Calculated properties

At the PBEsol level, BeMn3Se4 (Cm) shows a harmonic mean of the directional hole effective masses of 1.786 m_e, a G_H of 16.03 GPa, a polycrystalline Young's modulus (Hill) of 43.69 GPa, a Γ-point frequency of the computational cell's topmost phonon branch of 490.5 cm⁻¹, a maximum local spin moment of 3.981 μB and a Poisson's ratio ν_H in the Hill approximation of 0.362.